First-principles data

Al₆Cu₃Ir in P3m1, No. 156 by r2SCAN => elastic shear modulus 84.8 GPa, Young's modulus E 209 GPa, Poisson ratio 0.23, crystallographic density Dx 6.06 g/cm^3, K 130 GPa, A^U 0.24
Sm2Pd2Cd in P4/mbm by r2SCAN => elastic shear modulus 29.7 GPa, Young's modulus E 79.6 GPa, Poisson ratio 0.34, crystallographic density Dx 9.12 g/cm^3, K 84.0 GPa, A^U 0.32
SnMnCu₂Te₂Se₂ in C2, No. 5 by r2SCAN+rVV10 => elastic shear modulus 20.1 GPa, Young's modulus E 53.9 GPa, Poisson ratio 0.34, crystallographic density Dx 5.70 g/cm^3, K 56.7 GPa, A^U 0.86
C12H10Br2N2 in P21/c by r2SCAN+rVV10 => elastic shear modulus 5.1 GPa, Young's modulus E 13.6 GPa, Poisson ratio 0.33, crystallographic density Dx 2.03 g/cm^3, K 12.4 GPa, A^U 8.9
PtFe₇N₂ in Fm-3m, No. 225 by r2SCAN => elastic shear modulus 82.5 GPa, Young's modulus E 219 GPa, Poisson ratio 0.33, crystallographic density Dx 9.14 g/cm^3, K 210 GPa, A^U 0.09
NiOTe in P4/nmm, No. 129 by r2SCAN => elastic shear modulus 32.9 GPa, Young's modulus E 86.8 GPa, Poisson ratio 0.32, crystallographic density Dx 6.39 g/cm^3, K 58.6 GPa, A^U 3.6
NbAg₂LiSe₄ in P-42m, No. 111 by r2SCAN+rVV10 => elastic shear modulus 8.1 GPa, Young's modulus E 21.3 GPa, Poisson ratio 0.31, crystallographic density Dx 4.57 g/cm^3, K 17.8 GPa, A^U 3.9
NiIr3 in Pmmm by r2SCAN => elastic shear modulus 183 GPa, Young's modulus E 463 GPa, Poisson ratio 0.27, crystallographic density Dx 19.7 g/cm^3, K 330 GPa, A^U 0.38
YMnNi4 in Cmmm by r2SCAN => elastic shear modulus 69.8 GPa, Young's modulus E 180 GPa, Poisson ratio 0.29, crystallographic density Dx 7.52 g/cm^3, K 143 GPa, A^U 0.22
Y2Ag2In3 in C2/m by r2SCAN => elastic shear modulus 35.3 GPa, Young's modulus E 91.6 GPa, Poisson ratio 0.30, crystallographic density Dx 7.47 g/cm^3, K 74.4 GPa, A^U 0.41
MgBi₂Te₄ in R-3m, No. 166 by r2SCAN+rVV10 => elastic shear modulus 18.8 GPa, Young's modulus E 47.1 GPa, Poisson ratio 0.25, crystallographic density Dx 6.94 g/cm^3, K 30.2 GPa, A^U 0.89
NiMn₃P₄O₁₆ in Pm, No. 6 by r2SCAN+U => elastic shear modulus 56.6 GPa, Young's modulus E 132 GPa, Poisson ratio 0.17, crystallographic density Dx 3.78 g/cm^3, K 66.2 GPa, A^U 0.29